Calculations on a surface Hf atom (bonded to 6 O, and to O of the adsorbate; 2.3 Å below the adsorbate-free surface's top heavy atom; one of 2 alike) beside intact adsorbed acetone on amorphous HfO2 surface with OH at an areal density of 6.7 nm⁻² (coverage 0.84 per nm²) with r2SCAN+rVV10 (remark: one small patch, and a learned potential made the glass; a bond of the surface opens) yield a shortest Hf–O bond of 2.02 Å, a maximum Hf–O bond length of 2.33 Å and a r(Hf_surf–O_ads) of 2.27 Å.